First-principles data

Formula	Symmetry	Theory	Result
Cu2GaTeSe2	Cc, monoclinic	r2SCAN	electrons per atom (filled shells, Cu 3d) 9.7; band centre from the Fermi level (filled shells, Cu 3d) -2.31 eV; electrons per atom (filled shells, Ga 4s) 1.1; band centre from the Fermi level (filled shells, Ga 4s) -7.35 eV; electrons per atom (filled shells, Ga 4p) 1.7; electrons per atom (filled shells, Te 5s) 1.8
C10H16Cl3N5Os	C2/c, monoclinic	r2SCAN+rVV10 shifted to the HSE06 gap	refractive index at 589 nm (at 42° from a) 1.79; refractive index at 589 nm (at 43° from c) 1.84; refractive index at 589 nm (along b) 1.89
Pd6AuSb2	C2/m	r2SCAN	volume 16.7 Å³ per atom
BiScCl6	C2, monoclinic	r2SCAN+rVV10	electron mass (at 2° from c) 12 m_e; electron mass (at 2° from the normal to the bc plane) 16 m_e; electron mass (along b) 36 m_e